Simulation summary

## LaZrTe3(110) surface (space group C2/m), 7.8-Å-thick slab
N12 results
work function: 4.20 eV

## Ni5Cu (space group P4/mmm), (101) surface, 9.6 Å film
DFT-LDA results
work function: 5.00 eV

## SrRuNiSi2(100) surface (space group I-4m2), 4.0-Å-thick slab
DFT (PBEsol) results
work function: 3.84 eV

## Y3GeTe2(100) surface (space group Immm), 8.4-Å-thick slab
HSE06 hybrid DFT results
work function: 3.29 eV

## Co4Ni(001) surface (space group C2/m), 10.5-Å-thick slab
PBEsol+SOC results
work function: 4.63 eV

## Zr2CSi (space group Pmn21), (100) surface, 8.0 Å film
r2SCAN meta-GGA results
work function: 2.94 eV

## Y3CuAl3Si2(10-10) surface (space group P-62m), 17.8-Å-thick slab
MS-B86bl results
work function: 2.72 eV

## In2AlN3(10-10) surface (space group P-3m1), 13.6-Å-thick slab
DFT (PBEsol) results
work function: 5.00 eV

## CaLa2Cu2O6(101) surface (space group I4/mmm), 11.1-Å-thick slab
r²SCAN+D3(BJ) results
work function: 4.27 eV

## Nb2VAu2(001) surface (space group I4/mmm), 22.8-Å-thick slab
r²SCAN+SOC results
work function: 4.84 eV

## RuPt5(110) surface (space group P4/mmm), 5.8-Å-thick slab
HSEsol results
work function: 5.66 eV

## PtPd5(11-20) surface (space group P-6m2), 5.4-Å-thick slab
r2SCAN meta-GGA results
work function: 5.11 eV